[HISS] near-interface C_O plus H in an a-Al₂O₃/a-In₃GaZn₂O₈ stack, 0.3 Å into the amorphous Al2O3 from interface 1 (remark: one site in one model; a metastable level in HSE06; the glass itself may hold the carrier; includes a wider rearrangement of the stack; its depth differs with its charge; the same calculation in HSE06 missed its lab check): transition level above valence band of amorphous In3GaZn2O8 (+2/+1) = 2.66 eV